Calculated properties

Within r²SCAN, substitutional Cl on the O site in amorphous Ga-Zn-O (Ga:Zn = 2:1) (charge -1, as a chloride ion, with two electrons trapped near it, with Cl bonded to Zn at 2.40 Å, Ga at 2.42 Å, Ga at 2.61 Å) (remark: a learned potential made the glass) is found to have a highest local vibrational mode frequency of the defect (harmonic, frozen host) of 274 cm^-1 and a q_Bader of that Cl of -0.68 e.
fluorine interstitial (F_i) in amorphous InGaZnO4 (total charge -1, fluoride configuration, F bonded 2.21 Å from one In and 2.32 Å from another) was studied in r²SCAN (remark: a learned potential made the glass), where its highest local vibrational mode frequency of the defect (harmonic, frozen host) equals 362 cm^-1 and its q_Bader of that F equals -0.81 e.
interstitial Cl in amorphous In-Ga-Zn-O with an In:Ga:Zn atomic ratio of 2:1:1 (charge -1, as a chloride ion, with Cl bonded to In at 2.42 Å, Ga at 2.61 Å) was studied in r²SCAN (remark: a learned potential made the glass), where its highest local vibrational mode frequency of the defect (harmonic, frozen host) equals 300 cm^-1 and its q_Bader of that Cl equals -0.66 e.
Within r²SCAN, F on O's site in amorphous In-Ga oxide (In:Ga = 1:2) (charge -1, as a fluoride ion, with two electrons trapped near it, with F bonded to Ga at 1.88 Å, Ga at 2.12 Å) (remark: a learned potential made the glass; the ion has left its site, so it's more like an interstitial near a neutral vacancy) is found to have a highest local vibrational mode frequency of the defect (harmonic, frozen host) of 454 cm^-1 and a q_Bader of that F of -0.80 e.
Within r²SCAN, O interstitial in an amorphous In-Zn mixed oxide (In:Zn = 1:1 by moles of metal) (charge -2, as an oxide ion, with O bonded to Zn at 1.95 Å, Zn at 2.01 Å, Zn at 2.05 Å, In at 2.11 Å) (remark: a learned potential made the glass) is found to have a highest local vibrational mode frequency of the defect (harmonic, frozen host) of 553 cm^-1 and a q_Bader of that O of -1.28 e.
Within r²SCAN, one added water molecule (whole or as two hydroxyls) in amorphous Ga-Zn oxide (Ga:Zn = 5:1) (charge 0, as two hydroxyls, with O bonded to Ga at 1.93 Å, Ga at 2.11 Å, Ga at 2.11 Å, and O bonded to Ga at 1.93 Å, Ga at 1.97 Å) (remark: a learned potential made the glass) is found to have a highest local vibrational mode frequency of the defect (harmonic, frozen host) of 3557 cm^-1 and an average net Bader charge on that O of -1.31 e.
incorporated water (one molecule, as H2O or two hydroxyls) in amorphous In-Ga-Zn-O with [In]:[Ga]:[Zn] = 1:2:1 (charge 0, as two hydroxyls, with O bonded to In at 2.12 Å, In at 2.13 Å, and O bonded to Ga at 1.92 Å, Ga at 1.99 Å) was studied in r²SCAN (remark: a learned potential made the glass), where its highest local vibrational mode frequency of the defect (harmonic, frozen host) equals 3391 cm^-1 and its average net Bader charge on that O equals -1.29 e.
the fluorine-on-oxygen substitutional defect in amorphous indium-gallium-zinc oxide (In:Ga:Zn molar ratio of 1:1:2) (charge state +1, fluoride ion, bond lengths F–Ga 1.90 Å, F–Zn 2.21 and 2.31 Å) was studied in r²SCAN (remark: a learned potential made the glass), where its highest local vibrational mode frequency of the defect (harmonic, frozen host) equals 391 cm^-1 and its q_Bader of that F equals -0.79 e.
Within r²SCAN, interstitial F in amorphous In-Ga-Zn oxide (In:Ga:Zn = 2:3:1) (charge -1, as a fluoride ion, with F bonded to Ga at 1.88 Å, Zn at 1.97 Å) (remark: a learned potential made the glass) is found to have a highest local vibrational mode frequency of the defect (harmonic, frozen host) of 498 cm^-1 and a q_Bader of that F of -0.79 e.
Within r²SCAN, interstitial F in amorphous In-Ga-Zn-O with an In:Ga:Zn atomic ratio of 1:3:6 (charge state -1, fluoride ion, bond lengths F–In 2.11 Å, F–Zn 2.16 and 2.26 Å) (remark: a learned potential made the glass) is found to have a highest local vibrational mode frequency of the defect (harmonic, frozen host) of 418 cm^-1 and a q_Bader of that F of -0.81 e.
Within r²SCAN, interstitial O in amorphous In-Ga-Zn-O with an In:Ga:Zn atomic ratio of 5:1:3 (charge -2, as an oxide ion, with O bonded to Zn at 2.08 Å, In at 2.12 Å, In at 2.19 Å, In at 2.20 Å) (remark: a learned potential made the glass) is found to have a highest local vibrational mode frequency of the defect (harmonic, frozen host) of 550 cm^-1 and a q_Bader of that O of -1.29 e.
interstitial F in amorphous In-Ga-Zn-O with an In:Ga:Zn atomic ratio of 3:1:1 (charge -1, as a fluoride ion, with F bonded to Zn at 2.13 Å, In at 2.21 Å, Ga at 2.24 Å) was studied in r²SCAN (remark: a learned potential made the glass), where its highest local vibrational mode frequency of the defect (harmonic, frozen host) equals 358 cm^-1 and its q_Bader of that F equals -0.81 e.